DFT results

- HCl-mediated Ta–O bond scission in the Ta2O5 model cluster TaO(OH)2-OTaO(OH)2 in water, microsolvated by 3 additional H2O, c(preassociated etchant) = 1 mol/L, entering ligand first adds to the metal center: ωB97M-V/C-PCM//B3LYP-D4 (remark: this method missed its lab check; includes the metal's uptake of water; the metal may hold too few waters; forms with a further bridge, which can be much lower, were left out) ΔGRC relative to isolated reactants (T = 25 °C) -125.5 kJ mol⁻¹, ΔG_TS1 relative to the sum of the isolated reactants (Ta–Cl bond making, T = 25 °C) -84.3 kJ mol⁻¹, free energy at 25 °C of the intermediate with the bond unbroken and a new non-aqua ligand on the metal centre, relative to the isolated reactants -133.6 kJ mol⁻¹, G(product complex) − G(separated reactants) at 25 °C -107.9 kJ mol⁻¹
- Si–O bond-breaking reaction of the HF2⁻ anion with the hafnium silicate cluster Si(OH)3-OHf(OH)3 in water, plus 3 explicit H2O, etchant conc. 1 M, proceeding associatively: r²SCAN-D4/SMD//B3LYP-D4 (remark: this method missed its lab check; includes the metal's uptake of water; the metal may hold too few waters; forms with a further bridge, which can be much lower, were left out) ΔGRC relative to isolated reactants (T = 25 °C) -63.7 kJ mol⁻¹, G_rel of the Si–F bond-forming, H-transfer transition state TS1 (25 °C, zero at separated reactants) -4.3 kJ mol⁻¹, G(adduct intermediate) − G(separated reactants) at 25 °C -38.3 kJ mol⁻¹, Gibbs free energy of TS2 (Si–O bond cleavage) relative to the separated reactants at 25 °C -31.9 kJ mol⁻¹, G(product complex) − G(separated reactants) at 25 °C -76.4 kJ mol⁻¹
- wet-etch step in which aqueous F⁻ breaks the Zr-O bond of the ZrO2 cluster model Zr(OH)2F-OZr(OH)3, with 3 extra explicit water molecules and 1 M etchant, route where the new group first attaches to the metal: PBE0-D3(BJ)/SMD//B3LYP-D4 (remark: this method missed its lab check; includes the metal's uptake of water; the metal may hold too few waters; forms with a further bridge, which can be much lower, were left out) ΔGRC relative to isolated reactants (T = 25 °C) -29.2 kJ mol⁻¹, G_rel of the Zr–F bond-forming, H-transfer transition state TS1 (25 °C, zero at separated reactants) -2.2 kJ mol⁻¹, free energy at 25 °C of the intermediate with the bond unbroken and a new non-aqua ligand on the metal centre, relative to the isolated reactants -85.3 kJ mol⁻¹, Gibbs free energy of TS2 (Zr–O bond cleavage) relative to the separated reactants at 25 °C -34.5 kJ mol⁻¹, G(product complex) − G(separated reactants) at 25 °C -47.0 kJ mol⁻¹
- aqueous-phase hydrolysis of the Si-O linkage by water in the Si(OH)2F-OSi(OH)3 cluster representing SiO2, +3 explicit H2O, pure H2O, associative: PBE0-D3(BJ)/SMD//B3LYP-D4 (remark: this method missed its lab check) ΔGRC relative to isolated reactants (T = 25 °C) -5.9 kJ mol⁻¹, ΔG_TS1 relative to the sum of the isolated reactants (Si–O bond making, T = 25 °C) 34.3 kJ mol⁻¹, G(first intermediate, adduct) − G(separated reactants) at 25 °C 28.6 kJ mol⁻¹, Gibbs free energy change from the separated reactants to the second intermediate, an adduct, at 25 °C 44.0 kJ mol⁻¹, ΔG(INT3, adduct) vs. separated reactants at 25 °C 48.4 kJ mol⁻¹, Gibbs free energy of the fourth transition state (Si-O bond cleavage) relative to the separated reactants at 25 °C 50.1 kJ mol⁻¹
- hydrolytic cleavage of the Si-Si bond of SiH(SiH3)2-SiH3 in liquid water (cluster model for Si), 3 additional explicit water molecules, pure water, direct pathway without an adduct: ωB97M-V/C-PCM//B3LYP-D4 (remark: this method missed its lab check) ΔGRC relative to isolated reactants (T = 25 °C) 28.0 kJ mol⁻¹, Gibbs energy change ΔG at 25 °C on going from the separate reactants to the first transition state (in which Si–O forms, Si–Si breaks and H is transferred) 154.7 kJ mol⁻¹, free energy at 25 °C of the bond-cleaved intermediate with a new group on the centre, relative to the isolated reactants 144.0 kJ mol⁻¹, G(product complex) − G(separated reactants) at 25 °C -31.6 kJ mol⁻¹
- aqueous cleavage of the Si-Si bond of SiH3-SiH3 (a cluster model of silicon) by water, 3 additional explicit water molecules, pure water, direct pathway without an adduct: r²SCAN-D4/SMD//B3LYP-D4 (remark: this method missed its lab check) ΔGRC relative to isolated reactants (T = 25 °C) 17.8 kJ mol⁻¹, Gibbs energy of the first transition state relative to the separated reactants (Si-O forms, Si-Si breaks and 2 H transfers, 25 °C) 124.6 kJ/mol, free energy at 25 °C of the bond-cleaved intermediate with a new group on the centre, relative to the isolated reactants 99.7 kJ mol⁻¹, G(product complex) − G(separated reactants) at 25 °C -50.1 kJ mol⁻¹
- aqueous cleavage of the Hf-O bond of Hf(OH)3-OZr(OH)3 (a cluster model of doped or mixed HfO2) by OH⁻, 3 more waters included explicitly, 1 mol dm⁻³ etchant, proceeds by hydrolysis: ωB97M-V/C-PCM//B3LYP-D4 (remark: this method missed its lab check; includes the metal's uptake of water; the metal may hold too few waters; forms with a further bridge, which can be much lower, were left out) ΔGRC relative to isolated reactants (T = 25 °C) -157.4 kJ mol⁻¹, Gibbs free energy of activation for Hf–O bond cleavage at 25 °C relative to the separated reactants -93.4 kJ mol⁻¹, G(product complex) − G(separated reactants) at 25 °C -129.8 kJ mol⁻¹
- the aqueous cleavage of the Si-N bond of Si(NH2)2F-NHSiH3 (a cluster model of silicon nitride) by H3PO4, no further explicit waters, etchant at 1 mol/L, associative path: LC-ωPBE-D3(BJ)/SMD//B3LYP-D4 (remark: this method missed its lab check) ΔGRC relative to isolated reactants (T = 25 °C) -9.8 kJ mol⁻¹, ΔG_TS1 relative to the sum of the isolated reactants (Si–O bond making, T = 25 °C) -3.1 kJ mol⁻¹, G(first intermediate, adduct) − G(separated reactants) at 25 °C -49.7 kJ mol⁻¹, TS2 free energy referenced to the free reactants (H-transfer step, T = 25 °C) -38.7 kJ mol⁻¹, Gibbs free energy change from the separated reactants to the second intermediate, an adduct, at 25 °C -59.7 kJ mol⁻¹, ΔG(separated reactants → Si-N cleavage TS3) at 25 °C -21.6 kJ mol⁻¹